Simulation summary

With r²SCAN-L, we obtain for Nb2VRu6Zn3 in Immm, no. 71 (remark: doubtful: it includes the strain energy of another functional's geometry) an energy of mixing from NbRu2Zn and VRu2Zn in the Fm-3m structure of 2.258 meV/atom.